Ga2Al2N3P (space group R3m, #160); PET-OMat-S (machine-learned potential); energy of formation: -0.69 eV per atom
Sr2Pd6BSi (space group R-3m), Ba substituting for Sr, 1 in 8; PET-OMat-S (machine-learned potential); substitution energy: 0.43 eV
Pt2Au2Cu3(001) (space group P-1, #2), film thickness 12.3 Å; r2SCAN+SOC; density of states within about 0.2 eV of the Fermi level: 0.448 states/eV per atom
MnAu2Ag6(001) (space group C2/m, #12), film thickness 12.1 Å; r²SCAN; work function: 4.25 eV
TiNbO4 (space group Pmma), neutral O vacancy (next to 3 Ti), 24-atom cell; GGA-PBEsol; density of states within about 0.4 eV of the Fermi level: 0.555 states/eV per atom; spin polarisation near the Fermi level: 9.64 %; net spin moment of the cell: 1.288 μB; largest spin moment on one atom: 0.146 μB
Ta2NbWC3(11-20) (space group R3m, #160), film thickness 6.2 Å; PET-MAD-S 1.6 (machine-learned potential); surface energy: 3.49 J/m²
YScSb(100) (space group P4/nmm, #129), film thickness 10.7 Å; r2SCAN+SOC; work function: 3.55 eV
PdF5 (space group C2/c), neutral F vacancy (site 3 of 3), 36-atom cell; r2SCAN+D3(BJ); mean outward shift of the defect site's first shell of neighbours: 0.028 Å; largest shift of a host atom: 0.153 Å
Ba2Pt3 (space group C2/c, #15); rev-vdW-DF2; density of states within about 0.4 eV of the Fermi level: 0.398 states/eV per atom
Cs2K2CdP2 (space group R-3m, #166); SevenNet-l3i5 (machine-learned potential); volume: 42.2 Å³ per atom
KAuCl2 (space group C2/m, #12); r2SCAN+SOC (remark: doubtful: it includes the strain energy of another functional's geometry); energy of formation: -1.23 eV per atom
AuAg2GeSe4 (space group I-4, #82), point defect Sb_Ag (site 2 of 2), 1-in-8 replacement; GGA-PBEsol; substitution energy: 0.04 eV
TiV2Mo(110) (space group Fm-3m, #225), film thickness 8.6 Å; LDA (remark: doubtful: it includes the strain energy of another functional's geometry); surface energy: 2.65 J/m²
Li3AsSSe3 (space group Cm, #8); HSE; volume: 23.0 Å³ per atom
Mg6AuBi2 (space group P-62m), neutral Bi-on-Mg antisite (10-fold site), 27-atom cell, from the pure elements; PET-OMAD-S (machine-learned potential); defect formation energy: 0.96 eV
GaAl2AsSb2 (space group Cm, #8), neutral point defect Sb_Al (next to 1 As and 3 Sb), 36-atom simulation cell; ωB97X (remark: doubtful); theoretical widest gap near the Fermi level: 4.012 eV